Computed values

1. WC-type MoN (space group P-6m2): r²SCAN (remark: without LO-TO splitting) ω$_{max}$(Γ) 499 cm⁻¹